First-principles data

α-cristobalite SiO₂(101) with a single-silanol density of 4.9 nm⁻², reaction O-H* + SiH3(NsBu2) → O-SiH2(NsBu2)* + H2 (first ligand exchange; NsBu2 = di-sec-butylamido), computational cell spanning 1.63 nm^2 by r2SCAN+rVV10 → vacuum-aligned highest occupied eigenvalue of the slab in the final state without any gas-phase product -5.83 eV, lowest unoccupied orbital energy of the slab on the vacuum scale after the step, once any gaseous product has left -1.04 eV, Δμ⊥ per cell after the step vs. the surface before it (positive outward, any gas product removed) 0.50 e Å